DFT results

1. Sc₄CSb₂N in #164: r²SCAN interband ε2 (0.5 eV) 48, interband ε2 (0.75 eV) 50, interband ε2 (1 eV) 25, interband ε2 (1.25 eV) 25, interband ε2 (1.5 eV) 16, interband ε2 (2 eV) 10
2. Hf4Ni2Ga5 in P2/m: r²SCAN interband ε2 (0.5 eV) 66, interband ε2 (0.75 eV) 49, interband ε2 (1 eV) 35, interband ε2 (1.25 eV) 27, interband ε2 (1.5 eV) 22, interband ε2 (2 eV) 22
3. La₆PdAg in #139: r²SCAN interband ε2 (0.5 eV) 65, interband ε2 (0.75 eV) 46, interband ε2 (1 eV) 40, interband ε2 (1.25 eV) 40, interband ε2 (1.5 eV) 31, interband ε2 (2 eV) 19
4. Cu3Ag in R-3m: r²SCAN interband ε2 (3 eV) 6.0, interband ε2 (5 eV) 5.4
5. La₂IrAgGa in #11: r²SCAN interband ε2 (0.5 eV) 78, interband ε2 (0.75 eV) 57, interband ε2 (1 eV) 38, interband ε2 (1.25 eV) 26, interband ε2 (1.5 eV) 22, interband ε2 (2 eV) 17
6. Sr₂PdPt₃Sb₄ in #115: r²SCAN interband ε2 (0.5 eV) 64, interband ε2 (0.75 eV) 36, interband ε2 (1 eV) 26, interband ε2 (1.25 eV) 23, interband ε2 (1.5 eV) 18, interband ε2 (2 eV) 8.5
7. LaYIr₂Ge₄ in #71: r²SCAN interband ε2 (3 eV) 14, interband ε2 (5 eV) 11
8. MgNiAs in #166: r²SCAN interband ε2 (0.5 eV) 14, interband ε2 (0.75 eV) 20, interband ε2 (1 eV) 9.8, interband ε2 (1.25 eV) 10, interband ε2 (1.5 eV) 8.6, interband ε2 (2 eV) 10
9. Ca5ScMg6 in Immm: r²SCAN interband ε2 (0.5 eV) 47, interband ε2 (0.75 eV) 21, interband ε2 (1 eV) 16, interband ε2 (1.25 eV) 11, interband ε2 (1.5 eV) 12, interband ε2 (2 eV) 9.5
10. Y₈Si₃SeS₄ in #166: r²SCAN interband ε2 (3 eV) 7.6, interband ε2 (5 eV) 6.2
11. Hf3Rh in P4/mmm: r²SCAN interband ε2 (0.5 eV) 82, interband ε2 (0.75 eV) 58, interband ε2 (1 eV) 38, interband ε2 (1.25 eV) 24, interband ε2 (1.5 eV) 21, interband ε2 (2 eV) 23
12. Ta₅Mo₄Cr in #123: r²SCAN interband ε2 (3 eV) 20, interband ε2 (5 eV) 18
13. NiRuIrPt in #99: r²SCAN interband ε2 (0.5 eV) 167, interband ε2 (0.75 eV) 135, interband ε2 (1 eV) 96, interband ε2 (1.25 eV) 72, interband ε2 (1.5 eV) 54, interband ε2 (2 eV) 34
14. Ag₂In₈Ga in #12: r²SCAN interband ε2 (0.5 eV) 197, interband ε2 (0.75 eV) 127, interband ε2 (1 eV) 70, interband ε2 (1.25 eV) 48, interband ε2 (1.5 eV) 35, interband ε2 (2 eV) 17
15. MnAu3 in I4/mmm: r²SCAN interband ε2 (0.5 eV) 74, interband ε2 (0.75 eV) 41, interband ε2 (1 eV) 29, interband ε2 (1.25 eV) 26, interband ε2 (1.5 eV) 19, interband ε2 (2 eV) 17
16. Mn₃Ir in #59: r²SCAN interband ε2 (0.5 eV) 59, interband ε2 (0.75 eV) 39, interband ε2 (1 eV) 41, interband ε2 (1.25 eV) 32, interband ε2 (1.5 eV) 28, interband ε2 (2 eV) 22
17. LaIrSi in #198: r²SCAN interband ε2 (0.5 eV) 28, interband ε2 (0.75 eV) 27, interband ε2 (1 eV) 26, interband ε2 (1.25 eV) 28, interband ε2 (1.5 eV) 29, interband ε2 (2 eV) 19
18. HfPd₅Cu₂ in #139: r²SCAN interband ε2 (0.5 eV) 19, interband ε2 (0.75 eV) 35, interband ε2 (1 eV) 61, interband ε2 (1.25 eV) 52, interband ε2 (1.5 eV) 33, interband ε2 (2 eV) 29
19. BaPd₂Ge in #63: r²SCAN interband ε2 (3 eV) 9.6, interband ε2 (5 eV) 5.2
20. U₂Co₂In in #127: r²SCAN interband ε2 (0.5 eV) 93, interband ε2 (0.75 eV) 54, interband ε2 (1 eV) 39, interband ε2 (1.25 eV) 34, interband ε2 (1.5 eV) 33, interband ε2 (2 eV) 27
21. LaIrGe₃ in #107: r²SCAN interband ε2 (0.5 eV) 22, interband ε2 (0.75 eV) 25, interband ε2 (1 eV) 26, interband ε2 (1.25 eV) 20, interband ε2 (1.5 eV) 28, interband ε2 (2 eV) 23
22. SrAuAl4 in Cmcm: r²SCAN interband ε2 (3 eV) 16, interband ε2 (5 eV) 4.9
23. Ti₂V₃C₄ in #12: r²SCAN interband ε2 (0.5 eV) 58, interband ε2 (0.75 eV) 42, interband ε2 (1 eV) 35, interband ε2 (1.25 eV) 31, interband ε2 (1.5 eV) 24, interband ε2 (2 eV) 18
24. Sc₄PdPt₃ in #123: r²SCAN interband ε2 (3 eV) 3.0, interband ε2 (5 eV) 19